r²SCAN run on La solute in Cu at 550 K finished: grain-boundary segregation free energy ΔG_seg = -1.92 eV, E_seg,min = -2.42 eV, volume change per solute atom = 22.4 Å³
r²SCAN run on I in Cu at 750 K finished: grain-boundary segregation free energy ΔG_seg = -1.24 eV, E_seg,min = -1.49 eV, volume change per solute atom = 16.4 Å³